r2SCAN with HSE06 band edges gives Be3Ti/HfO2 (remark: a learned potential made the glass; doubtful) a Φ_Bp of 4.21 eV.
r2SCAN with HSE06 band edges predicts that Ta3Y on amorphous HfO2 (remark: a learned potential made the glass; doubtful) has a Φ_Bp of 4.50 eV.